| crystal | symmetry | functional | result |
|---|---|---|---|
| In$_4$SbS$_8$ | Cm | r2SCAN+rVV10 | μ_Sb 0.11 μB |
| C10H8Br2CuN2 | C2/c | r2SCAN+rVV10 | μ_N 0.05 μB; μ_Cu 0.58 μB; μ_Br 0.09 μB |